a free-standing (112) film of 8 cation layers cut from tetragonal (P42/nmc) ZrO2, indexed on a 3.6 × 3.6 × 5.2 Å cell, with 5 H2O taken up on each face per 37 Å² cell; r2SCAN+rVV10 (remark: not checked against measurements; it may have no barrier to the lower form; only metastable); surface stress along the cell's 5.08 Å edge (positive if tensile) 0.12 N/m; surface stress perpendicular to the cell's 5.08 Å edge (positive if tensile) -0.32 N/m; magnitude of the shear surface stress along the cell's 5.08 Å edge 0.11 N/m